PBEsol on HSE06 geometries run on bixbyite In2O3 (space group Ia-3), Mo on In's site next to interstitial F, charge +1, spin 1/2, on the In site with 6 O at a mean 2.19 Å, about C1 symmetry, nucleus: In with 6 O at 2.16 to 2.25 Å, 3.42 Å from the atom with the most spin (remark: the isotropic part lacks core polarization) finished: isotropic ¹¹⁵In hyperfine coupling a = 294 MHz, axial ¹¹⁵In hyperfine coupling b (A∥ = a + 2b) = 2.52 MHz